DFT results

We ran DFT (r2SCAN) on TiVMn4Al2 in No. 123 and found that its ΔH_f is -0.33 eV/atom.
We ran DFT (r2SCAN) on Zr3Be3Si2B in No. 63 and found that its ΔH_f is -0.73 eV/atom.